Computed values

[r²SCAN] NiRu3 (#187), (11-20) surface, 5.3 Å thick (remark: doubtful): density of states within about 0.2 eV of the Fermi level = 1.060 states/eV per atom, spin polarisation near the Fermi level = -21.10 %, largest spin moment on one atom = 1.252 μB
[GLLB-SC] TiSi2C3 (#44) (remark: doubtful): hole mass (harmonic mean over directions) = 1.003 m_e